Simulation summary

We ran optPBE-vdW on Sc-site Mg (8-fold site) in Sc<sub>4</sub>IrPt<sub>2</sub>Zn in R-3m (sublattice concentration 1/16) and found that its substitution energy is 0.5 eV.

When neutral Al on the Hf site in Hf<sub>2</sub>IrAl<sub>8</sub> in P4/mmm (33-atom supercell, elemental reference states) is calculated with r2SCAN meta-GGA, the formation energy is 2.1 eV.

When BaAg<sub>2</sub>Zn<sub>2</sub> in I4/mmm is calculated with PET-MAD-S 1.6 (machine-learned potential), the volume is 23 Å³/atom.

We ran r2SCAN+rVV10 on ordered GeSe<sub>0.25</sub>S<sub>0.75</sub> in Cm and found that its volume is 24 Å³/atom.

When the (0001) surface plane of Mg<sub>8</sub>Ag<sub>6</sub>Sn in R-3 (thickness t = 11.2 Å) is calculated with optPBE-vdW (remark: doubtful), the density of states within about 0.2 eV of the Fermi level is 0.348 states/eV per atom.

We ran DFT (PBEsol) on the (010) surface plane of Fe<sub>2</sub>Pt<sub>2</sub>Pd<sub>5</sub> in C2/m (thickness t = 3.8 Å) (remark: doubtful: the result may have an error that comes from the set-up or the analysis) and found that its largest spin moment on one atom is 3.286 μB.

We ran TM on the (10-11) surface plane of Hf<sub>5</sub>N<sub>4</sub> in R-3m (thickness t = 8.2 Å) and found that its work function is 3.9 eV.

When TiNi3 in I4/mmm is calculated with MACE-MPA-0 (machine-learned potential), the elastic constant C44 is 116.5 GPa, the Poisson's ratio (Hill average) is 0.298, the longitudinal speed of sound in a polycrystal is 6.131 km/s, the transverse speed of sound in a polycrystal is 3.291 km/s and the elastic Debye temperature is 478.2 K.

We ran mBEEF on Pd substituting for Ir (site 1 of 2) in Ti6Ir7Al16 in Fm-3m (1 in 7) and found that its density of states within about 0.4 eV of the Fermi level is 0.435 states/eV per atom.

When In substituting for Sn in Ni10Sn3 in P63/m (1 in 6) is calculated with MS0 (remark: doubtful: it includes the strain energy of another functional's geometry), the substitution energy is 0.5 eV.

When MnK₂H₆(110) surface in Fm3̄m (thickness t = 8.6 Å) is calculated with r2SCAN meta-GGA, the net magnetic moment is 0.3 μB/atom.

When neutral H at an interstitial site in BaOsCoO<sub>6</sub> in P312 (27-atom host supercell) is calculated with HISS, the computed widest gap near the Fermi level is 1.892 eV, the computed gap between filled and empty levels is 1.892 eV, the net spin moment of the cell is 4 μB and the largest spin moment on one atom is 1.043 μB.

When Pd<sub>2</sub>S<sub>3</sub> in Pmmn is calculated with rVV10, the volume is 22 Å³/atom.

When Ge-site In in Na<sub>2</sub>Ga<sub>2</sub>GeSe<sub>6</sub> in Fdd2 (sublattice concentration 1/4) is calculated with HSE06 hybrid DFT, the computed widest gap near the Fermi level is 2.375 eV, the computed gap between filled and empty levels is 0.000 eV and the largest spin moment on one atom is 0.182 μB.

We ran r2SCAN meta-GGA on a neutral Pt vacancy defect (site 4 of 4) in Sc<sub>2</sub>MnPt<sub>9</sub> in P4/mmm (24-atom host supercell) and found that its density of states within about 0.4 eV of the Fermi level is 0.653 states/eV per atom, its spin polarisation near the Fermi level is 7.57 %, its net spin moment of the cell is 8.819 μB and its largest spin moment on one atom is 4.256 μB.

When Ti-site W in Ti<sub>2</sub>PtNiCu<sub>2</sub>Al<sub>2</sub> in P-4m2 (sublattice concentration 1/8) is calculated with HSE06 hybrid DFT, the density of states within about 0.4 eV of the Fermi level is 0.208 states/eV per atom.